Computed values

When Lu2Se3 (lutetium sesquiselenide) in C2/c, no. 15 is calculated with r²SCAN, the energy relative to the R-3c structure is -4.31 meV/atom.